crystal & system & method & remark & vertical (Franck–Condon) transition level from charge state -2 to -1, above E$_V$ of Ge [eV] & energy gained by relaxing the defect in charge state -1 from the geometry of charge state -2 [eV] & mass-weighted displacement ΔQ between charge states -1 and -2 [amu^½ Å] \\
\hline
near-interface V_Ge at pseudomorphic Ge on the (001) face of Si & 8.0 Å into the Ge from interface 1, at a site bonded to 4 Ge & HSE06 & one site in one model; this method missed its lab check & 0.15 & 0.12 & 3.3 \\